First-principles data

| crystal | symmetry | system | method | result | expt. |
|---|---|---|---|---|---|
| PdSnS4 | C2/m | Br substituting for S (next to 1 Pd and 2 Sn), 1 in 36 | r2SCAN+D3(BJ) | length of lattice vector a 11.37 Å; b-axis lattice constant 3.607 Å; c 6.195 Å; average distance from the dopant site to its 3 nearest neighbors 2.791 Å; lattice volume change on a per-atom basis 1.534 % | - |
| Nb4Au | #12 | (001) face, 21.7 Å film | LDA | work function φ 3.63 eV | - |
| RuO2 | C2/m | (110) surface, 9.0 Å film | HSE03 | theoretical E_g 0.00 eV | bulk RuO2 (rutile, P42/mnm): band gap 0 eV (metallic, no gap) |
| Mg3V2O8 | Cmce | Cr substituting for Mg (site 1 of 2), 1 in 6 | PBEsol | net magnetic moment of the simulation cell (spin only) 4 μB | - |